First-principles data

Ba2SrAl2P4 (C2/m) was studied in r²SCAN+rVV10 and r²SCAN, where its mean longitudinal polar phonon equals 31 meV. Sr3As4 (No. 43) was studied in r²SCAN+rVV10 and r²SCAN, where its mean longitudinal polar phonon equals 20 meV. Cu2B2SeS3 (No. 5) was studied in DFT (r2SCAN), where its mean longitudinal polar phonon equals 61 meV. Within r²SCAN+rVV10 and r²SCAN, BaCa3Te4 (P63/mmc) is found to have a mean longitudinal polar phonon of 25 meV. SrLaCuTe2Se (Cmcm) was studied in r²SCAN+rVV10 and r²SCAN, where its mean longitudinal polar phonon equals 20 meV. Within DFT (r2SCAN), Sr2ZnSnS5 (No. 36) is found to have a mean longitudinal polar phonon of 27 meV. Within DFT (r2SCAN), Ag5(AsO4)Se (No. 129) is found to have a mean longitudinal polar phonon of 22 meV. Within r²SCAN+rVV10 and r²SCAN, CuGaGeTe4 (No. 82) is found to have a mean longitudinal polar phonon of 20 meV.